Simulation summary

Within rev-vdW-DF2, CH3CHOH on F/Rh(111) at an F precoverage of 9.9 atoms/nm² (1.01 nm² cell) (remark: this method missed its lab check on clean surfaces; includes a transfer of charge that depends on the cell, and is probably overstated; it binds differently on the clean surface) is found to have a shift in adsorption energy vs. the clean surface (positive if weaker) of -1.26 eV. MoO2(acac)2 adsorbed on Mo(110) precovered with 9.1 CO per nm² (1.75 nm² cell, acac: acetylacetonate) was studied in r2SCAN+rVV10//rev-vdW-DF2 (remark: the same calculation in rev-vdW-DF2 missed its lab check on clean surfaces; an adsorbed state may be short-lived), where its shift in adsorption energy vs. the clean surface (positive if weaker) equals 2.28 eV.